## HfO2 (hafnium oxide) (space group Pca21), La_Hf-Va_O, charge 0, spin 1/2, on the O site with 3 Hf at a mean 2.10 Å, about C1 symmetry, nucleus: Hf with 6 O at 2.03 to 2.21 Å, 3.57 Å from the atom with the most spin
r2SCAN on HSE06 geometries results
remark: the electron may be partly the host's own
net spin on the atom (in its Voronoi cell): 0.167 electrons

## silicon-I, Ga_Si-Mn_i, charge 0, spin 2, about Cs symmetry, nucleus: Si with 4 Si at 2.34 to 2.43 Å and 1 Mn at 2.45 Å, 2.45 Å from the atom with the most spin
DFT-HSE06 results
net spin on the atom (in its Voronoi cell): 0.024 electrons
net s spin on the atom (in its PAW sphere): -0.007 electrons
net p spin on the atom (in its PAW sphere): 0.009 electrons

## ZrSiO4 (zirconium silicate) (space group I41/amd), F_O-N_O, charge -1, spin 1/2, about Cs symmetry, nucleus: Si with 4 O at 1.61 to 1.63 Å, 3.67 Å from the atom with the most spin, mean of 2 alike
DFT-HSE06 results
remark: this charge is never the stable one
net spin on the atom (in its Voronoi cell): 0.005 electrons
net p spin on the atom (in its PAW sphere): 0.002 electrons
net d spin on the atom (in its PAW sphere): 0.002 electrons

## HfZrO4 (space group Pc), Y on Zr's site next to interstitial H, polar orthorhombic phase, Hf and Zr in alternate (001) planes, charge +1, spin 1/2, about C1 symmetry, nucleus: Hf with 7 O at 2.09 to 2.26 Å, 2.1 Å from the atom with the most spin
DD-PBE0 on HSE06 geometries results
remark: a lower, rearranged state exists
net spin on the atom (in its Voronoi cell): -0.009 electrons

## 4H-silicon carbide, Mg_Si-P_C, 4H polytype, charge 0, spin 1/2, on the quasi-cubic site of C and the quasi-cubic site of Si, about Cs symmetry, nucleus: P with 3 Si at 2.13 to 2.15 Å and 1 Mg at 2.34 Å, part of the defect, 3.22 Å from the atom with the most spin
DFT-HSE06 results
net spin on the atom (in its Voronoi cell): 0.035 electrons
net s spin on the atom (in its PAW sphere): 0.003 electrons
net p spin on the atom (in its PAW sphere): 0.021 electrons
net d spin on the atom (in its PAW sphere): 0.002 electrons

## zinc blende gallium arsenide (space group F-43m), N_As-Sn_Ga, charge 0, spin 1/2, about C3v symmetry, nucleus: Sn with 1 N at 2.37 Å and 3 As at 2.67 to 2.68 Å, part of the defect, 2.37 Å from the atom with the most spin
r2SCAN on HSE06 geometries results
remark: a mean over unlike nuclei or directions
net spin on the atom (in its Voronoi cell): 0.189 electrons

## hexagonal lanthanum oxide, N_O-Si_La, charge +1, spin 1/2, on the O site with 6 La at a mean 2.73 Å, about Cs symmetry, nucleus: Si with 4 O at 1.65 to 1.68 Å, part of the defect, 3.62 Å from the atom with the most spin
DFT-HSE06 results
remark: this charge is never the stable one
net spin on the atom (in its Voronoi cell): -0.001 electrons

## monoclinic ZrO2 (space group P21/c), Nb on Zr's site next to interstitial O, charge 0, spin 1/2, about C1 symmetry, nucleus: Zr with 7 O at 2.06 to 2.30 Å, 3.13 Å from the atom with the most spin
DD-PBE0 on HSE06 geometries results
remark: this charge is never the stable one
net spin on the atom (in its Voronoi cell): -0.008 electrons

## 2H-aluminum nitride, B_Al-Sc_Al, charge -1, spin 1/2, about C1 symmetry, nucleus: Al with 4 N at 1.88 to 1.90 Å, 5.31 Å from the atom with the most spin
r2SCAN on HSE06 geometries results
net spin on the atom (in its Voronoi cell): 0.014 electrons

## zinc blende SiGe, Co_Si defect, an ordered alloy, charge 0, spin 1/2, about C3v symmetry, nucleus: Si with 4 Ge at 2.39 to 2.40 Å, 3.92 Å from the atom with the most spin, mean of 3 alike
DD-PBE0 on HSE06 geometries results
remark: may be spin-contaminated
net spin on the atom (in its Voronoi cell): 0.008 electrons

## alpha-quartz SiO2 (space group P3221), Zr on Si's site next to interstitial Na, charge 0, spin 1/2, about C1 symmetry, nucleus: Si with 4 O at 1.58 to 1.63 Å, 3.32 Å from the atom with the most spin
r2SCAN on HSE06 geometries results
remark: this charge is never the stable one
net spin on the atom (in its Voronoi cell): 0.001 electrons

## rutile tin dioxide, F_O-Ga_Sn, charge +1, spin 1/2, about Cs symmetry, nucleus: Sn with 6 O at 2.02 to 2.21 Å, 2.21 Å from the atom with the most spin
r2SCAN on HSE06 geometries results
net spin on the atom (in its Voronoi cell): -0.007 electrons